Simulation summary

Q: What does transition-state theory on ωB97M-V give for the gas-phase reaction Sc(iPr-amd)3 + H2O → Sc(OH)(iPr-amd)2 + HiPr-amd (iPr-amd: N,N'-diisopropylacetamidinato) (remark: not checked against measurements; the saddle lies below the separated products; the reactants first form a complex; the barrier from the reactants' complex may be much higher)?
A: The log10 of the pseudo-first-order rate constant in s⁻¹ at 100 Pa of co-reactant and 200 °C is 2.0, the log10 of the pseudo-first-order rate constant in s⁻¹ at 100 Pa of co-reactant and 300 °C is 1.9 and the log10 of the pseudo-first-order rate constant in s⁻¹ at 100 Pa of co-reactant and 400 °C is 1.8.

Q: What does PBEsol on HSE06 geometries give for N on O's site next to a vacancy of Zn in wurtzite ZnO in P63mc (charge +1, spin 1, about C1 symmetry, nucleus: Zn with 3 O at 1.92 to 1.95 Å and 1 N at 2.14 Å, 2.14 Å from the atom with the most spin)?
A: The quadrupole coupling constant of ⁶⁷Zn is 29.5 MHz and the Voronoi atomic spin population ρ is 0.067 electrons.

Task: estimate the r²SCAN+rVV10 result for a freestanding (111)-oriented Hf0.5Zr0.5O2 thin film 5 cation layers thick, cut from the ferroelectric orthorhombic Pca2_1 phase (polar axis along c, alternating Hf/Zr layers, 1 extra O per 45 Å² on each face, bound as peroxide) (remark: not checked against measurements).
Answer: mean bond length of peroxide O bound to 2 cations (at the polarization's negative face) 2.21 Å and mean Bader charge of peroxide O bound to 2 cations (at the polarization's negative face) -0.67 e

Task: estimate the PBE0-D3(BJ)//ωB97X-D3(BJ) result for dissociative electron attachment to gas-phase RhF(OH) producing RhF⁻ and OH (remark: not checked against measurements; a ground state's spin is unsure).
Answer: thermochemical threshold Eth(0 K) 2.14 eV

Q: What does transition-state theory on rev-vdW-DF2//r²SCAN+rVV10 give for the reaction SiMe3(NMe2) → C5H14NSi* + H* (by C-H scission; SiMe3(NMe2) = (dimethylamino)trimethylsilane) on Cu(111) (clean surface) (0.88 nm² supercell, gas pressure 10 Pa) (remark: this method missed its lab check on sticking probabilities; assumes that the H is carried off)?
A: The common logarithm of the net per-site reaction rate in s⁻¹ at 150 °C, competition from other reactions ignored is -2.3, the common logarithm of the net per-site reaction rate in s⁻¹ at 250 °C, competition from other reactions ignored is -2.0, the common logarithm of the net per-site reaction rate in s⁻¹ at 350 °C, competition from other reactions ignored is -1.8 and the common logarithm of the net per-site reaction rate in s⁻¹ at 450 °C, competition from other reactions ignored is -1.6.

Task: estimate the r²SCAN+rVV10 result for AlMe2(OiPr) adsorbed on bare rutile SnO2(110) (molecular adsorption, coverage 0.78 nm⁻²) (remark: the gap nearly closes, so it's sensitive to the cell and method; at best metastable, as a reacted form is lower in r2SCAN+rVV10).
Answer: deformation energy of the substrate 0.68 eV, adsorbate strain energy (distortion/interaction analysis) 1.33 eV, interaction energy between the distorted adsorbate and distorted surface -5.59 eV and E_ads,nl (nonlocal dispersion part of the adsorption energy) -0.64 eV

Task: estimate the rev-vdW-DF2 + harmonic transition-state theory result for nitrogen ingress at the (111) face of iridium (1.7 nitrogen atoms nm⁻², surface to subsurface (depth ≤ 2.15 Å), most stable site in each region).
Answer: log10 k (k in s⁻¹) at 200 °C -9.2, log10 k (k in s⁻¹) at 300 °C -5.4 and log10 k (k in s⁻¹) at 400 °C -2.7

Q: What does RPBE//rev-vdW-DF2 give for the reaction AlH3I* → AlH3* + I* on Al-terminated Al3Ta(110) (remark: this method puts whole depositions too far uphill)?
A: The energy of reaction with all species adsorbed separately is -0.16 eV.

Task: estimate the PBEsol ΔSCF on r²SCAN+rVV10 geometries result for a C atom (in a molecule with no bond to the surface; bonded to 2 C and N) of intact adsorbed aniline on OH-terminated amorphous SiO2 (4.1 OH nm⁻²) (adsorbate coverage of 0.69 per nm²) (remark: not checked against measurements; one small patch, and a learned potential made the glass; the surface is metastable, as it has a lower form).
Answer: C 1s core-level shift relative to C bonded to N and 2 C in gas-phase aniline -0.16 eV

Task: estimate the DFT (r2SCAN) result for an O dangling bond (backed by one Si) with added CH3 near the interface of SiO2 on Si(001) (4.0 Å into the a-SiO2 from interface 1) (remark: one site in one model; the site was built around H, so may be tight; a lower structure may be missing; not checked against measurements).
Answer: binding energy (positive if bound) relative to a free CH3 radical (Fermi level at the VBM of Si) 2.73 eV, binding energy (positive if bound) relative to a free CH3 radical (Fermi level at mid-gap of Si) 2.35 eV and binding energy (positive if bound) relative to a free CH3 radical (Fermi level at the CBM of Si) 1.97 eV

Task: estimate the r²SCAN+rVV10 result for a free-standing wurtzite (P6_3mc) GaN(10-10) slab with 3 cation layers (clean surface) (remark: the same calculation in HSE06 missed its lab check; the k-mesh can miss a band edge).
Answer: mean bulk-based ionization potential (IP) of the top and bottom surfaces 6.12 eV

Task: estimate the LAK on r²SCAN geometries result for 3C-SiC (F-43m) with P on 3.12% of the C sites (1.5×10²¹ cm⁻³) (periodic array of neutral dopants, at the undoped r2SCAN lattice, no spin-orbit coupling) (remark: the same calculation in HSE06 missed its lab check).
Answer: computed Eg(doped) − Eg(undoped), taken between host-like band edges -0.148 eV

Task: estimate the hybrid DFT (HSE06) result for Zr3Cu4Si4 in Immm (r2SCAN structure, axes a < b < c).
Answer: ballistic conductance per unit area across the (111) plane 0.371 ×10¹⁵ S/m²

Task: estimate the transition-state theory on r²SCAN+rVV10 result for tetrakis(dimethylamido)hafnium adsorbed on a full inhibitor layer of (dimethylamino)trimethylsilane (bound by SiMe3(NMe2) + H* → SiC3H9* + C2H7N; 3.9 per nm²) on amorphous Ta2O5 with 4.7 OH per nm² (1.27 nm² cell, gas at 10 Pa) (remark: not checked against measurements; one patch of a glass that a learned potential made; the slab has a lower form; with estimated vibrations).
Answer: log₁₀ of the equilibrium fractional surface coverage of the undissociated molecule at 250 °C, reactions excluded -9.5

Q: What does scalar-relativistic r²SCAN give for a pair of neutral Na and Cd atoms in vacuum (most stable electronic state found)?
A: The HOMO level at 0.2 Å separation is -6.15 eV, the HOMO level at 0.25 Å separation is -6.12 eV, the HOMO level at 0.3 Å separation is -6.01 eV, the HOMO level at 0.35 Å separation is -5.62 eV, the HOMO level at 0.4 Å separation is -5.82 eV and the HOMO level at 0.45 Å separation is -5.88 eV.

Q: What does r²SCAN+rVV10//rev-vdW-DF2 give for the reaction Pt(MeCp)* → Pt(cyclo[C(CH2)CHCHCHCH])* + H* on Si-terminated PtSi(011) (axes b < a < c) (remark: this method puts whole depositions too far uphill)?
A: The energy of reaction with all species adsorbed separately is -1.09 eV.

Q: What does DD-r²SCAN give for Ag incorporated on the Hf sublattice in monoclinic HfO2 (spin state with total moment 1 μB for defect charge -2 and 0 μB for defect charge -3) (remark: the host also self-traps holes; such values missed their lab check)?
A: The Eem^vert (h⁺ capture, initial q = -3) is 2.27 eV and the optical ionization energy (vertical) for hole detrapping from charge -2 is 4.72 eV.

Q: What does DFT (r2SCAN) give for a Ga atom (bonded to 4 O; 3.92 Å from the defect) at interstitial H (charge -1; as H on metal; nearest metals Zn at 1.7 Å, In at 2.2 Å, In at 2.2 Å, Ga at 2.9 Å and In at 3.3 Å) in low-density a-InGaZnO4 (ρ = 4.75 g/cm³) (remark: not checked against measurements; a learned potential made the glass; usually not the lowest form at this charge; includes a lasting rearrangement of the glass; without the cell's charged background, about 0.2 eV higher per unit of positive charge; with the core hole its sign may differ)?
A: The initial-state Ga 1s core-level shift (CLS) from the mean Ga binding energy in the defect-free film is -0.39 eV and the Ga 1s binding energy shift in the initial-state approximation, relative to the same atom without the defect is -0.03 eV.

Task: estimate the PBEsol on r²SCAN geometries result for Sb_N at the (0001) I1 stacking fault in InN in P63mc (net charge 0 e) (remark: not checked against measurements).
Answer: E_seg at the site nearest the fault plane, negative for binding -0.095 eV

Task: estimate the transition-state theory on rev-vdW-DF2//r²SCAN+rVV10 result for the reaction MoCl5 → MoCl4* + Cl* at a full inhibitor layer of hexafluoroacetylacetone (enol) (bound by Hhfac + OH* → C5HO2F6* + H2O; 2.7 per nm²) on amorphous Al2O3 surface with an OH density of 7.2 nm⁻² (1.11 nm² supercell, gas pressure 10 Pa) (remark: not checked against measurements; a product has no bond to the surface, and might desorb; a surface atom is drawn up, over an unknown barrier; an unconfirmed saddle; one patch of a glass that a learned potential made; other bonds change too; the product can fall back, so it assumes a further step that takes 1 s; the slab has a lower form; with estimated vibrations).
Answer: common logarithm of the net per-site reaction rate in s⁻¹ at 250 °C, competition from other reactions ignored -20.2, common logarithm of the net per-site reaction rate in s⁻¹ at 400 °C, competition from other reactions ignored -16.3 and common logarithm of the net per-site reaction rate in s⁻¹ at 550 °C, competition from other reactions ignored -15.1

Task: estimate the RPBE//rev-vdW-DF2 result for CH3OH* decomposition to CH3O* + H* over Ru(0001) in the presence of coadsorbed ethylcyclopentadienyl (EtCp) at 1.3 nm⁻² (A = 1.59 nm²) (remark: the clean surface's cell may differ in width).
Answer: ETS(covered) − ETS(clean), both relative to the gas phase 0.12 eV

Task: estimate the r²SCAN+rVV10 result for a freestanding (101)-oriented ZrO2 thin film 5 cation layers thick, cut from the ferroelectric orthorhombic Pca2_1 phase (c as the polar axis, unpassivated, surface polarity assigned as cleaved) (remark: not checked against measurements; the film left that phase as it relaxed, and what it became depends on the search; the k-mesh can miss a band edge).
Answer: ionisation energy of the positively polarised face 6.63 eV, IE of the P⁻ face 6.63 eV, EA of the positively polarized surface 2.53 eV, electron affinity of the negative polar surface 2.53 eV and computed band gap (counting any surface states) 4.1 eV

Task: estimate the r²SCAN+rVV10 result for a surface Ge atom (bonded to 3 Ge, and to F of the adsorbate; 0.4 Å below the adsorbate-free surface's top heavy atom) beside reacted XeF2 (split into Xe (with no bond to the surface) and 2 × F (on Ge)) on bare Ge(100), with buckled dimers (p(2×2)) (coverage 0.78 per nm²) (remark: other products may be lower).
Answer: shortest Ge–Ge bond length 2.47 Å, maximum Ge–Ge bond length 2.58 Å and d(Ge–F_ads) 1.77 Å

Q: What does DFT (r2SCAN) give for S substituting for Ni at the metastable form of the coincidence interface of Si-terminated NiSi2(111) with N-terminated TiN(111) (solute on the most open Ni site, one per 0.88 nm², 7:12 cell match, 10.9° rotation, TiN strain -2.8% and -2.8%) (remark: not checked against measurements; an idealized interface, with no sites tried inside the TiN; the clean interface may be only metastable)?
A: The energy change on moving the solute from a substitutional site in bulk NiSi2 to the segregation site is -3.21 eV.

Q: What does PBEsol on rescaled r²SCAN geometries give for an isolated [100] nanowire with a diameter of 0.83 nm, made of TiN in Fm-3m (24 atoms per unit cell, composition Ti12N12) (remark: not checked against measurements)?
A: The excess energy with respect to bulk at 0 K is 0.542 eV/atom and the energy relative to bulk, normalised to the nominal surface area (T = 0 K) is 1.92 J m-2.

Q: What does HSE06 on r²SCAN geometries give for an O atom (bonded to 1 In and 2 Ga; 2.47 Å from the defect) at interstitial H (charge +1; as a hydroxyl; nearest metals Ga at 2.4 Å, In at 2.6 Å, Ga at 2.9 Å, In at 3.0 Å and In at 3.2 Å) in a-In-Ga-O (cation ratio In:Ga = 1:1) (remark: such values missed their lab check; a learned potential made the glass)?
A: The C_Q (e²qQ/h) of ¹⁷O is 4.70 MHz.

Q: What does DFT (LDA) give for a rutile-type TiO2–ZrO2 superlattice with (001) interfaces (1 and 3 cation planes in turn, stress-free, space group Cmmm, the ideal rutile cell's axes a ≤ b) (remark: not checked against measurements)?
A: The a-axis lattice constant is 4.748 Å, the b lattice parameter is 4.748 Å, the unit-cell dimension c is 3.154 Å, the V_cell/Z is 35.55 Å3 and the maximum lattice angle deviation from 90° is 0.1 degrees.

Q: What does r²SCAN+rVV10 give for the etch step *Au + *Br → AuBr(g) (the Au is an adatom, and takes Br from the terrace) on Au(111) with 0.9 Br/nm² on the terrace (cell area 1.16 nm²) (remark: not checked against measurements; a higher saddle may lie on the way; another form of the site takes a further ligand with no barrier; the saddle may be that of another motion)?
A: The activation energy is 0.00 eV, the energy barrier of the back reaction from the adsorbed products is 0.26 eV and the Ea,overall (largest rise from any state to a later one, incl. desorption) is 2.84 eV.

Task: estimate the PBEsol on HSE06 geometries result for Ge on Si's site next to Zn on Si's site in diamond cubic Si in Fd-3m (charge +1, spin 3/2, about C3v symmetry, nucleus: Si with 4 Si at 2.36 Å, 6.01 Å from the atom with the most spin, mean of 3 alike) (remark: the ground state is unsure; probably depends on the cell's size; sensitive to the k-mesh).
Answer: Voronoi atomic spin population ρ 0.031 electrons

Task: estimate the PBE0-D3(BJ)//ωB97X-D3(BJ) result for gaseous P(SiH3) (name: (silyl)phosphorus) (remark: the singlet is spin-contaminated, so the true gap is probably about twice this).
Answer: Eel(S = 0) − Eel(S = 1) 0.32 eV

Task: estimate the HISS result for F_i defect in amorphous In-Ga oxide, cation ratio In:Ga = 2:1 (site where it relaxes to a fluoride ion in the -1 charge state, d(F–Ga) = 2.19 Å, d(F–In) = 2.25, 2.32 Å, EF = EC, μ_F = ½E(F2)) (remark: a learned potential made the glass; not checked against measurements; one site in one model).
Answer: formation energy of the defect in the -1 charge state -3.33 eV

Task: estimate the LAK on r²SCAN geometries result for an O atom (bonded to 2 In and 1 Ga; to 2 In and 2 Ga without the defect; 3.30 Å from the defect) at an O vacancy holding one H (charge +1; as H on metal; the missing O was bonded to 2 In and 1 Ga; nearest metals In at 2.0 Å, In at 2.2 Å, Ga at 2.9 Å, In at 3.3 Å and In at 3.9 Å) in In-Ga-Zn oxide (amorphous, 4:1:1 metal atomic ratio) (remark: such values missed their lab check; a learned potential made the glass; includes a lasting rearrangement of the glass).
Answer: C_Q (e²qQ/h) of ¹⁷O 4.46 MHz